First-principles data

r2SCAN+D3(BJ)-ATM+SOC run on BaPdO₃ in No. 186, under uniaxial strain of -1.2% in the [11-20] direction finished: cell volume per atom = 14.8 Å³/atom
r2SCAN run on HfV₃N₂ in No. 38 finished: cell volume per atom = 11.7 Å³/atom
SOGGA11 run on SrCaAu₂Sb₂ in No. 8 finished: cell volume per atom = 29.0 Å³/atom
r2SCAN run on AlBAsSb in R3m, at 8 GPa finished: cell volume per atom = 17.6 Å³/atom
LAK run on Ba₂ScHfO₆ in No. 225 finished: cell volume per atom = 15.0 Å³/atom
MACE-MPA-0 (machine-learned potential) run on HfRu₂Si₂ in No. 139 finished: cell volume per atom = 15.7 Å³/atom
BEEF-vdW run on Ca2Tl3Al in Cm finished: cell volume per atom = 29.3 Å³/atom
r2SCAN run on SrLaAg₂Si₂ in No. 164 finished: cell volume per atom = 24.4 Å³/atom